Computed values

We ran r2SCAN-D4//ωB97X-D3(BJ) on the gas-phase dissociative ionization e⁻ + TiF3(NMe2) → TiF3 + NMe2⁺ + 2 e⁻ (remark: not checked against measurements; a ground state's spin is unsure; the ion is taken intact, though it has a lower isomer) and found that its thermodynamic threshold (T = 0 K) is 11.88 eV. We ran PBEsol on r2SCAN+rVV10 geometries on an unsupported 6-cation-layer (001) slab cleaved from ferroelectric o-HfO₂ (Pca21) (polar axis c, 1×2 cell, with 2 × (OH⁻ added on the positive face and H⁺ added on the negative face), doped with 1 Ta for Hf and 1 N for O per 52 Å² cell, dopants in the outermost cation layer at the polarization's positive face) (remark: not checked against measurements; includes a lasting rearrangement of the host; sensitive to the arrangement of H) and found that its change in vacuum-level offset upon doping (positive-polarization face minus negative-polarization face) is -0.54 eV. We ran r2SCAN meta-GGA on a single interstitial Co atom in a-Si₂N₂O (charge +1 e, most stable site in each amorphous cell, cell-averaged) (remark: this method missed its lab check; a learned potential made the glass; the guest binds to a flaw of the glass in some cells) and found that its d_min(Co–X), X = any neighbouring atom is 1.99 Å. When 1T-SnS₂ monolayer, free-standing, with one top-side S point vacancy and one Rh atom (binding site reached from above the sheet) is calculated with r2SCAN+rVV10, the QTAIM charge of Rh is -0.08 e, the Rh magnetic moment (Hirshfeld) is 0.38 Bohr magnetons, the net spin moment is 1 Bohr magnetons, the r_min(Rh–S) is 2.35 Å and the r_min(Rh–Sn) is 2.47 Å.